DFT results

Fm-3m InTe(110) on Ia-3 Y2O3(110) by r²SCAN+rVV10 (remark: this method failed a lab check: work of separation) → work of separation (WoS) 0.795 J/m²